NaLiNb2O6 [R3] by DFT-LDA => cell length a 5.268 angstrom, unit-cell parameter c 13.67 angstrom, ρ 4.725 g cm⁻³, average distance from each atom to its closest neighbor 1.949 angstrom, avg. distance from Nb to its 6 NNs 1.981 angstrom
Ni₂Pd₂SeSTe₂ [P3m1], superlattice with a 1 + 1 repeat by SevenNet-0 (machine-learned potential) (remark: doubtful: it relaxed to a cell whose proportions differ from the given one's by over 8%) => ΔE_f -0.23 eV/atom
NbTaCS [Imm2] by GGA-PBEsol => cell length a 3.040 angstrom, b lattice parameter 3.148 angstrom, unit-cell parameter c 10.99 angstrom, ρ 10.04 g cm⁻³, average distance from each atom to its closest neighbor 2.317 angstrom, avg. distance from Ta to its 6 NNs 2.381 angstrom
CoPdGeSi [Pm] by GGA-PBE (remark: doubtful: it includes the strain energy of another functional's geometry) => ΔE_f -0.35 eV/atom
ZnCdSeS [P4̄m2], superlattice with a 4 + 4 repeat by GGA-PBE => orientationally averaged effective hole mass (harmonic average) 0.283 m₀
Nb₃CN₂ [P6̄m2] by PET-OMat-S (machine-learned potential) => compression modulus 296 GPa
RuFeBi₂O₆ [R3], superlattice with a 1 + 1 repeat by MACE-MPA-0 (machine-learned potential) => compression modulus 78 GPa
HfZrCN [Pm], 2 + 2 superlattice by WC (remark: doubtful: the k-mesh, or the interpolation on it, may be too coarse) => N(E) within ~0.4 eV of E_F 0.267 states/eV per atom
Cu₂NiCo [P4mm] by PET-OMat-S (machine-learned potential) => Voigt–Reuss–Hill shear modulus 69.57 GPa, Hill-averaged Young's modulus 183.2 GPa, single-crystal elastic constant C11 289.1 GPa, single-crystal elastic constant C12 74.89 GPa, single-crystal elastic constant C13 138.3 GPa, single-crystal elastic constant C33 215.5 GPa
LuSbPNF₂ [Pm], superlattice with a 2 + 2 repeat by PET-MAD-S 1.6 (machine-learned potential) => ΔE_f -1.75 eV/atom
VTeSe, freestanding sheet, bilayer, 180° twist, Se above a hollow site by GGA-PBE => magnetic moment 0.29 μB per atom
MgCdZn2Te4 [P3m1], 1 + 1 superlattice by PET-OMAD-S (machine-learned potential) => ΔE_f -0.48 eV/atom